First-principles data

BrInPbSe2 (P21/m, No. 11) | r²SCAN+rVV10 shifted to the HSE06 gap | calculated onset above band gap 0.70 eV | onset of direct absorption at 10 per μm 2.92 eV | direct absorption at 589 nm 0.00 per μm | efficiency of an ideal solar cell 0.5 μm thick by direct absorption 9.4 %
As2K2Pd (Cmcm, No. 63) | r²SCAN+rVV10 shifted to the HSE06 gap | calculated onset above band gap 0.45 eV | onset of direct absorption at 10 per μm 2.24 eV | direct absorption at 589 nm 1.4 per μm | efficiency of an ideal solar cell 0.5 μm thick by direct absorption 20.2 %
AlInLi2Te4 (I-4, No. 82) | r²SCAN+rVV10 shifted to the HSE06 gap | calculated onset above band gap 0.24 eV | onset of direct absorption at 10 per μm 3.04 eV | direct absorption at 589 nm 0.00 per μm | efficiency of an ideal solar cell 0.5 μm thick by direct absorption 6.6 %
Ba2LaSe5Zn (Cmc21, No. 36) | r²SCAN+rVV10 shifted to the HSE06 gap | calculated onset above band gap 0.16 eV | onset of direct absorption at 10 per μm 1.57 eV | efficiency of an ideal solar cell 0.5 μm thick by direct absorption 26.4 %